Calculated properties

According to LDA, Ta2CN (Cmc21, no. 36) has an enthalpy of formation of -1.10 eV per atom.
At the r²SCAN level, Hf2NbGe (P4/mmm, no. 123) shows a volumetric mass density of 11.47 g/cm³, a ⟨dNN⟩ of 2.908 Å, a lattice parameter a of 3.511 Å, a c lattice constant of 6.139 Å and an average nearest-neighbor distance at the 14-coordinate Ge site of 3.097 Å.
At the GGA-PBEsol level, Zn6STe5 (C222, no. 21) shows a hole effective mass (harmonic mean over directions) of 0.238 m_0, a Voigt–Reuss–Hill shear modulus of 25.34 GPa, an aggregate Young's modulus Y (VRH) of 65.69 GPa, a ν_VRH of 0.296 and a longitudinal acoustic velocity (polycrystalline average) of 3.957 km/s.
At the GGA-PBEsol level, Mg3HgS4 (Cmmm) (+1.8% shear strain between [100] and [010]) shows a wavenumber of the lowest-lying optical phonon at the Brillouin zone centre (negative if imaginary) of 12.71 cm^-1.